Task: estimate the r2SCAN result for ZrPd2Si2 (space group I4/mmm).
Answer: superconducting gap Δ 0.21 meV, relative variation of the superconducting energy gap Δ 60 %, superconducting London penetration depth 44 nm, coherence length ξ 410 nm, electronic specific heat coefficient γ including electron-phonon enhancement 8.2 mJ/(K² mol of formula units) and spin-summed density of states at the Fermi energy 0.46 per eV per atom

Task: estimate the r2SCAN result for PtAuAl4 (space group P4/mmm).
Answer: superconducting gap Δ 0.036 meV, superconducting London penetration depth 30 nm, coherence length ξ 4500 nm, electronic specific heat coefficient γ including electron-phonon enhancement 6.7 mJ/(K² mol of formula units), spin-summed density of states at the Fermi energy 0.34 per eV per atom and plasma energy ħω_p 7.7 eV